Computed values

At the r²SCAN level, orthorhombic InGaSb<sub>2</sub>(210) (space group Pna2<sub>1</sub>, no. 33) shows a surface energy γ of 0.43 J/m2.

At the r²SCAN level, the (411) surface of Zr3P (space group P42/n) shows a surface energy γ of 1.85 J/m2.

According to r²SCAN, orthorhombic Ru<sub>3</sub>PtAl<sub>4</sub>(011) (space group Pmmm, no. 47) has a surface energy γ of 2.67 J/m2.

At the r²SCAN+rVV10 level, orthorhombic Lu<sub>2</sub>CdSe<sub>4</sub>(111) (space group Pnma, no. 62) shows a surface energy γ of 0.76 J/m2.